First-principles data

Cu replacing Ag (CuAg) (site 1 of 3) in SrAg<sub>6</sub>As<sub>2</sub> (space group P4/mmm, tetragonal) (1/24 substitution) was studied in DFT (PBEsol), where its near-Fermi-level density of states (DOS, window half-width ≈ 0.4 eV) equals 0.318 states/eV per atom. Within DFT (LDA), Zr<sub>6</sub>RhSb<sub>2</sub> (space group P31m, trigonal) is found to have a near-Fermi-level density of states (DOS, window half-width ≈ 0.4 eV) of 0.846 states/eV per atom. YScIr (space group Pnma, orthorhombic) was studied in hybrid DFT (HSE06), where its near-Fermi-level density of states (DOS, window half-width ≈ 0.4 eV) equals 0.614 states/eV per atom. In replacing Al (InAl) in YAg<sub>8</sub>Al<sub>4</sub> (space group C2/m, monoclinic) (1/8 substitution) was studied in DFT (PBEsol), where its near-Fermi-level density of states (DOS, window half-width ≈ 0.4 eV) equals 0.342 states/eV per atom. Mn replacing Co (MnCo) in Ir<sub>2</sub>Co (space group C2/m, monoclinic) (8.33% Mn doping) was studied in DFT (PBEsol), where its near-Fermi-level density of states (DOS, window half-width ≈ 0.4 eV) equals 1.223 states/eV per atom, its spin polarization near E<sub>F</sub> equals -0.44 %, its total magnetization of the cell equals 18.17 μ_B and its largest atomic spin magnetic moment equals 2.098 μ_B. Within EV93, Mg replacing Ag (MgAg) (4-fold site) in Ba<sub>2</sub>PdAg<sub>3</sub>Bi<sub>4</sub> (space group P-4m2, tetragonal) (8.33% Mg doping) (remark: doubtful) is found to have a near-Fermi-level density of states (DOS, window half-width ≈ 0.4 eV) of 0.426 states/eV per atom. Neutral antisite Zr on the Ga sublattice (ZrGa) in Zr<sub>4</sub>CuGa (space group I422, tetragonal) (calculated in a cell of 24 atoms) was studied in HSE12s, where its near-Fermi-level density of states (DOS, window half-width ≈ 0.4 eV) equals 0.799 states/eV per atom. Zr replacing Y (ZrY) in tetragonal YSi<sub>2</sub> (1/10 substitution) was studied in r2SCAN+SOC, where its near-Fermi-level density of states (DOS, window half-width ≈ 0.4 eV) equals 0.406 states/eV per atom. A neutral native Mg interstitial (Mg<sub>i</sub>) in MgNi<sub>2</sub>AsO<sub>6</sub> (space group R3, rhombohedral) (calculated in a cell of 40 atoms) was studied in hybrid DFT (HSE06), where its near-Fermi-level density of states (DOS, window half-width ≈ 0.4 eV) equals 0.097 states/eV per atom, its spin polarization near E<sub>F</sub> equals 100 %, its total magnetization of the cell equals 14 μ_B and its largest atomic spin magnetic moment equals 1.675 μ_B. Within DFT (r2SCAN), a neutral Hf vacancy (site 4 of 4) in Hf5ZrTi2N4 (space group P1) (36-atom cell) is found to have a near-Fermi-level density of states (DOS, window half-width ≈ 0.4 eV) of 0.486 states/eV per atom. Within MS1, BaPt<sub>4</sub>Al<sub>6</sub> (space group P-6m2, hexagonal) is found to have a near-Fermi-level density of states (DOS, window half-width ≈ 0.4 eV) of 0.355 states/eV per atom. Within DFT (r2SCAN), Ti<sub>4</sub>ZnN<sub>3</sub> (space group P6<sub>3</sub>/mmc, hexagonal) is found to have a near-Fermi-level density of states (DOS, window half-width ≈ 0.4 eV) of 0.450 states/eV per atom.